| crystal | symmetry | case | functional | work function [eV] |
|---|---|---|---|---|
| La3Mg2Au3Sn | Amm2 | (001) surface, ending in Au over 2 Mg | r2SCAN | 3.5 |
| MgZr₃N | No. 221 | (100) face, Zr₂N termination above MgZr | r2SCAN | 3.3 |
| Lu₆FeSb₂ | No. 189 | (10-10) face, Lu termination above Sb | r2SCAN | 3.2 |
| CrMnAl | No. 107 | (101) face, Mn termination above Cr | r2SCAN | 4.0 |
| Fe14CoGe | Cmmm | (111) surface, ending in Fe7Ge over Fe7Co | r2SCAN | 4.7 |
| Ti₂Fe₂RhIrAl₂ | No. 115 | (100) face, TiFeRhAl termination above TiFeIrAl | r2SCAN | 4.5 |
| MnFeGa | No. 62 | (100) face, Mn termination above Fe | r2SCAN | 4.1 |
| L21 ScCu₂Ga | - | (110) face, ScCu₂Ga termination above ScCu₂Ga | r2SCAN | 3.9 |